DFT results

1. a-InGaZnO (In:Ga:Zn = 1:3:6), O atom (bonded to 1 Ga and 3 Zn at 1.83 to 2.22 Å), no defects, quench #8: r2SCAN with semicore states (remark: such values missed their lab check; a learned potential made the glass) ¹⁷O quadrupolar coupling constant C_Q 3.31 MHz
2. bare Cu(111) surface, C atom (bonded to 2 H, O and C; one of 4 alike) of intact adsorbed Si(OEt)4, areal coverage of 0.67 per square nanometer: r2SCAN on r2SCAN+rVV10 geometries Bader atomic charge q(C) in the electronic ground state 0.43 e, Q_Bader of C (final state, incl. core-hole charge) -0.61 e, number of electrons gained by the adsorbate on core-hole formation from Bader analysis, which overestimates the charge transfer 0.35, range of initial-state C 1s core-level shifts among like atoms (max − min) 0.36 eV
3. sapphire (aluminium oxide), point defect Mo_Al, charge 0, spin 3/2, about C3 symmetry, nucleus: Al with 6 O at 1.85 to 2.00 Å, 3.53 Å from the atom with the most spin, mean of 3 alike: DD-PBE0 on HSE06 geometries (remark: the isotropic part lacks core polarization) a_iso(²⁷Al) 5.00 MHz, ²⁷Al anisotropic hyperfine constant b (A∥ = a + 2b) 0.70 MHz
4. GaAs(100)-(2×2), ending in As-S pairs, recoil ejection of S from the surface, kick along the outward normal to the S atom, which has 2 S-Ga and 1 S-As bonds to the surface and lies 0.35 Å below the highest atom, 1.28 nm² cell at 0 K: r2SCAN molecular dynamics (remark: not checked against measurements) est. post-escape outward K.E. of S (recoil energy 7.263 eV) 0.38 eV, est. post-escape outward K.E. of S (recoil energy 7.677 eV) 1.05 eV, est. post-escape outward K.E. of S (recoil energy 8.577 eV) 2.15 eV
5. TiO2:Pb,Ta (rutile, 1 Pb_Ti + 2 Ta_Ti in 16 f.u.), lowest in energy of the arrangements tried, relaxed to σij = 0, P1 space group, indexed on the ideal rutile cell with a ≤ b: DFT (PBEsol) (remark: not checked against measurements; the rutile cell can't hold a distortion that may lower it; the cell is polar, so this may be a frozen ferroelectric's response; undoped rutile TiO2 comes out much too soft; includes local shifts around the defects) P_ion (formal charges) 7.0 μC/cm²
6. SiI2(a) → SiI(a) + I(a) on the Si-terminated (110) face of Mo5Si3: rev-vdW-DF2 (remark: this method missed its lab check) activation energy (Ea) relative to the adsorbed reactant state 0.30 eV, Ea,app (from the gas-phase reactant) -2.52 eV
7. non-crystalline In-Zn oxide of metal composition In:Zn = 2:1, In atom (bonded to 5 O; 3.86 Å from the defect) at an O vacancy (charge +2; the missing O was bonded to 4 In; nearest metals In at 2.4 Å, In at 2.5 Å, In at 2.5 Å, In at 2.7 Å and Zn at 3.5 Å): r2SCAN meta-GGA (remark: not checked against measurements; a learned potential made the glass; without the cell's charged background, about 0.2 eV higher per unit of positive charge; with the core hole its sign may differ) In 1s BE shift (initial state only) vs. mean In BE of the defect-free film 0.01 eV, initial-state In 1s core-level shift (CLS) from the same atom's binding energy in the pristine structure -0.04 eV
8. monoclinic zirconium oxide in P2_1/c, No. 14, (Cl_O + Nb_Zr) complex, lowest-energy configuration for each charge state: DD-r2SCAN (remark: not checked against measurements) relaxation volume in charge state 0 1.5 Å³